Compound  Symmetry  Method  Reflectivity (450 nm) [%]  Reflectivity (550 nm) [%]  Reflectivity (633 nm) [%]  Reflectivity (650 nm) [%]
BaNiSi3  Cmcm  r2SCAN meta-GGA  51  49  54  54
Ca3Zn3Al  Cmcm  r2SCAN meta-GGA  59  67  70  69
Sn$_{3}$YBa  Cmcm  r2SCAN meta-GGA  48  45  44  45
Pt$_{4}$Sr$_{2}$P$_{3}$  I-4m2  r2SCAN meta-GGA  36  43  45  46
Sc5Ni4Ir  P4/mmm  r2SCAN meta-GGA  35  34  45  48
In$_{2}$ZnAu$_{8}$  Immm  r2SCAN meta-GGA  69  74  79  80
Hf5Rh4Zn  P4/mmm  r2SCAN meta-GGA  36  50  55  56
Sn$_{3}$Ru$_{4}$Zr  I4/mmm  r2SCAN meta-GGA  48  49  47  47